First-principles data

compound, symmetry, system, functional, remark, defect formation energy [eV]
Hf₃ScN₂, P-3m1, "neutral antisite Sc on the Hf sublattice, 36-atom cell, from the pure elements", MACE-MPA-0 (machine-learned potential), -, 0.0
LiH₂SeI, Pmma, "neutral interstitial Li, 40-atom cell, from the pure elements", PBEsol+D3(BJ), doubtful: it includes the strain energy of another functional's geometry, -0.5
Pd2Au8Al, P-1, "neutral Pd vacancy, 33-atom cell, from the pure elements", PET-OMAD-S (machine-learned potential), -, 1.0
WNbS₃Te, Pm, "neutral S-site vacancy (site 3 of 3), 36-atom cell, from the pure elements", r²SCAN, doubtful: it includes the strain energy of another functional's geometry, 3.1
Ag2CdSiSeTe3, Cm, "neutral Si vacancy, 32-atom cell, from the pure elements", HSE, doubtful: it includes the strain energy of another functional's geometry, 3.7
Ag₂SrTe₂, I4/mmm, "neutral Te-site vacancy, 25-atom cell, from the pure elements", r²SCAN, -, 1.9
PbCdBr2I2, C2/m, "neutral Cu interstitial, 36-atom cell, from the pure elements", r²SCAN, doubtful: it includes the strain energy of another functional's geometry, 2.2
Sn₂CdPbSe₄, P2/m, "neutral antisite Sn on the Cd sublattice, 32-atom cell, from the pure elements", GGA-PBEsol, -, 0.0